Computed values

Li2HgSnS2Te2 [#5], [010], [001] shear strain component = +1.8%
functional: HSE06
theoretical lowest direct bandgap: 1.889 eV
elastic strain energy: 0.584 meV/atom
shear stress: 0.373 GPa

Cd3HgSSe3 [Pm]
functional: HSE06
theoretical lowest direct bandgap: 1.190 eV
median photon energy hν for optical transitions: 5.746 eV

C8H18N2O4 [#12], 3 GPa
functional: HSE06+D3(BJ)
theoretical lowest direct bandgap: 6.716 eV

calcium tetraborate [#63], +3.6% isotropic strain within the (001) plane
functional: HSE06
theoretical lowest direct bandgap: 8.529 eV

BaCa3Ge4O12 [Pm], -3.6% biaxial strain in the (100) plane
functional: LC-ωPBE
theoretical lowest direct bandgap: 9.174 eV

InGa4Al2P7 [R3m]
functional: PBEsol
theoretical lowest direct bandgap: 1.292 eV

AlAsSiS [#156]
functional: r²SCAN+D3(BJ)
theoretical lowest direct bandgap: 2.373 eV

Li2SiSeO6 [#146], in the Li2SiTeO6 lattice
functional: MS2
theoretical lowest direct bandgap: 3.240 eV